Simulation summary

Within PBEsol ΔSCF on HSE06 geometries, an Al atom (bonded to 1 H at 1.77 Å and 4 O at 1.81 to 1.87 Å; bonded to the added H; 5.3 Å into the amorphous Al2O3 from the other interface) at interstitial H (charge -1; 4.7 Å into the amorphous Al2O3 from the interface) in a stack of a-HfO2 on a-Al2O3 (remark: atoms' shifts narrowly missed their lab check; one small model of the interface; the frozen core made Al's shifts 12% off in test molecules) is found to have a core-level Al 2p binding-energy shift (relative to the mean line inside the amorphous Al2O3 without the defect) of -0.48 eV, an initial-state part of the Al 2p shift (relative to the mean line inside the amorphous Al2O3 without the defect) of -0.33 eV and a final-state (screening) part of the Al 2p shift (relative to the mean line inside the amorphous Al2O3 without the defect) of -0.15 eV. Within r2SCAN ΔSCF on HSE06 geometries, an Al atom (bonded to 4 O at 1.77 to 1.96 Å and 1 F at 1.78 Å; bonded to the added F; 3.3 Å into the amorphous Al2O3 from the other interface) at an O vacancy with added 2 F (charge 0; 5.6 Å into the amorphous Al2O3 from the interface) in a stack of a-Al2O3 on a-InGaZnO4 (remark: atoms' shifts narrowly missed their lab check; one small model of the interface; the frozen core made Al's shifts 12% off in test molecules) is found to have a core-level Al 2p binding-energy shift (relative to the mean line inside the amorphous Al2O3 without the defect) of 0.63 eV. An Al atom (bonded to 1 H at 1.76 Å and 4 N at 1.93 to 2.00 Å; bonded to the added H; 0.9 Å into the Al0.25Ga0.75N from the interface at the N face (000-1) of GaN) at interstitial H (charge -1; 0.3 Å into the Al0.25Ga0.75N from the interface at the N face (000-1) of GaN) in a stack of Al0.25Ga0.75N coherently grown on (0001)-oriented GaN was studied in PBEsol ΔSCF on HSE06 geometries (remark: atoms' shifts narrowly missed their lab check; one small model of the interface; the alloy is an ordered stand-in; the frozen core made Al's shifts 12% off in test molecules), where its core-level Al 2p binding-energy shift (relative to the same atom without the defect) equals -0.61 eV and its initial-state part of the Al 2p shift (relative to the same atom without the defect) equals -0.52 eV. Within PBEsol ΔSCF on r2SCAN geometries, Al on Hf's site next to Ta on Hf's site in monoclinic HfO2 (space group P21/c) (charge 0, atom: Al with 6 O at 1.85 to 2.07 Å, part of the defect) (remark: such values missed their lab check, which had only other elements) is found to have a core-level Al 2p binding-energy shift (relative to Al on Hf's site at charge -1) of 0.16 eV. An Al atom (bonded to 1 H at 1.63 Å and 3 O at 1.71 to 1.74 Å; bonded to the added H; 2.3 Å into the amorphous Al2O3 from the interface) at an O vacancy with added 2 H (charge 0; 2.2 Å into the amorphous Al2O3 from the interface) in a stack of a-Al2O3 on a-SiO2 was studied in r2SCAN ΔSCF on HSE06 geometries (remark: atoms' shifts narrowly missed their lab check; one small model of the interface; the frozen core made Al's shifts 12% off in test molecules), where its core-level Al 2p binding-energy shift (relative to the mean line inside the amorphous Al2O3 without the defect) equals -0.58 eV. An added Al atom (bonded to 4 O at 1.77 to 1.85 Å; 2.1 Å into the amorphous InGa3Zn2O8 from the interface) at Al on Ga's site (charge 0; 2.1 Å into the amorphous InGa3Zn2O8 from the interface) in a stack of amorphous Al2O3 on amorphous InGa3Zn2O8 was studied in PBEsol ΔSCF on HSE06 geometries (remark: atoms' shifts narrowly missed their lab check; one small model of the interface; the frozen core made Al's shifts 12% off in test molecules; includes this model's interface dipole), where its core-level Al 2p binding-energy shift (relative to the mean line inside the amorphous Al2O3 without the defect) equals 0.19 eV, its initial-state part of the Al 2p shift (relative to the mean line inside the amorphous Al2O3 without the defect) equals 0.43 eV and its final-state (screening) part of the Al 2p shift (relative to the mean line inside the amorphous Al2O3 without the defect) equals -0.24 eV. Within r2SCAN ΔSCF, Co_Al in rhombohedral lanthanum aluminum oxide (charge 0, atom: Al with 6 O at 1.89 to 1.91 Å, 3.8 Å from the defect) (remark: such values missed their lab check, which had only other elements) is found to have a core-level Al 2p binding-energy shift (relative to the perfect crystal) of 0.03 eV, an initial-state part of the Al 2p shift (relative to the perfect crystal) of 0.06 eV and a final-state (screening) part of the Al 2p shift (relative to the perfect crystal) of -0.03 eV. Within r2SCAN ΔSCF on HSE06 geometries, an Al atom (bonded to 5 O at 1.73 to 2.01 Å; 3.6 Å from the defect's centre; 2.1 Å into the amorphous Al2O3 from the interface) at an O vacancy with added S (charge +6; 1.1 Å into the amorphous In3GaZn2O8 from the interface) in a stack of a-Al2O3 on a-In3GaZn2O8 (remark: atoms' shifts narrowly missed their lab check; one small model of the interface; includes a wider rearrangement of the stack; an unsure alignment; atoms move off their sites; the passivant doesn't stay bonded at the defect; the frozen core made Al's shifts 12% off in test molecules) is found to have a core-level Al 2p binding-energy shift (relative to the same atom without the defect) of 1.77 eV. Within HSE06 ΔSCF on r2SCAN geometries, O on N's site next to Zr on Al's site in wurtzite AlN (space group P63mc) (charge -2, atom: Al with 1 O at 1.86 Å and 3 N at 1.93 to 1.97 Å, 1.9 Å from the defect) (remark: such values missed their lab check, which had only other elements) is found to have a core-level Al 2p binding-energy shift (relative to the perfect crystal) of -1.29 eV. Al_Sc–F_O in bixbyite scandium(III) oxide (charge -1, on the Sc site with 6 O at 2.12 Å, atom: Al with 5 O at 1.87 to 1.97 Å and 1 F at 1.94 Å, part of the defect) was studied in r2SCAN ΔSCF (remark: such values missed their lab check, which had only other elements), where its core-level Al 2p binding-energy shift (relative to Al on Sc's site at charge 0) equals -0.08 eV, its initial-state part of the Al 2p shift (relative to Al on Sc's site at charge 0) equals -0.07 eV and its final-state (screening) part of the Al 2p shift (relative to Al on Sc's site at charge 0) equals -0.01 eV. Within LAK ΔSCF on r2SCAN geometries, an Al atom (bonded to 8 Ti at 2.65 to 2.81 Å and 1 Y at 3.41 Å; bonded to the added Y; 0.3 Å into the electrode from the electrode's outer plane) at Y on Hf's site (2.9 Å into the monoclinic HfO2(001) from the electrode's outer plane) in a stack of metal-insulator-metal stack (monoclinic HfO2(001), Ti3AlC(001) electrodes) (remark: atoms' shifts narrowly missed their lab check; one small model of the interface; the stack's own moments are left out; the frozen core made Al's shifts 12% off in test molecules) is found to have a core-level Al 2p binding-energy shift (relative to the mean line inside the electrode without the defect) of -0.63 eV. Al on Si's site next to interstitial C in 4H-SiC (space group P63mc) (4H polytype, charge -1, on the Si site with 4 C at 1.88 to 1.89 Å and the C site with 4 Si at 1.88 to 1.90 Å, atom: Al with 5 C at 1.95 to 2.12 Å, part of the defect) was studied in HSE06 ΔSCF on r2SCAN geometries (remark: such values missed their lab check, which had only other elements), where its core-level Al 2p binding-energy shift (relative to Al on Si's site at charge -1) equals 0.65 eV.